Calculated properties

GdNdLi2F8 (I-4) by DFT (r2SCAN) => Gd site magnetic moment without the 4f moments on Nd 6.87 μ_B